Calculated properties

WC run on Ga5PAs3Sb in R3m (remark: doubtful: it includes the strain energy of another functional's geometry) finished: E_f = -0.3 eV atom⁻¹
r2SCAN run on Rb6Na2Au4BiSb3 in Cm finished: E_f = -0.5 eV atom⁻¹